Computed values

free-standing HfO2 slab (parent phase: polar orthorhombic Pca21, orientation: (011), cation layers: 8), c as the polar axis, biaxial strain of -3%, OH⁻/H⁺ adsorbed on the positive/negative polar surfaces, 1 each per 35 Å² by r2SCAN+rVV10 (remark: not checked against measurements; it may have no barrier to the lower form; only metastable) => spacing between cation layers 7 and 8 (counted from the polarization's positive face) 1.695 Å
free-standing Hf0.5Zr0.5O2 slab (parent phase: polar orthorhombic Pca21, orientation: (101), cation layers: 16), polar axis along c, alternating Hf and Zr planes, clean surfaces by r2SCAN+rVV10 (remark: not checked against measurements; it may have no barrier to the lower form; only metastable) => spacing between cation layers 7 and 8 (counted from the polarization's positive face) 1.838 Å, spacing between cation layers 8 and 9 (counted from the polarization's positive face) 1.839 Å, spacing between cation layers 9 and 10 (counted from the polarization's positive face) 1.837 Å, spacing between cation layers 10 and 11 (counted from the polarization's positive face) 1.843 Å, spacing between cation layers 11 and 12 (counted from the polarization's positive face) 1.842 Å, spacing between cation layers 12 and 13 (counted from the polarization's positive face) 1.825 Å
unsupported (-101) nanosheet comprising 16 cationic layers of m-ZrO2 (P21/c), nothing adsorbed on either face by r2SCAN+rVV10 (remark: not checked against measurements) => spacing between cation layers 7 and 8 (counted from the surface, mean of both faces) 1.982 Å, spacing between cation layers 8 and 9 (counted from the surface, mean of both faces) 1.983 Å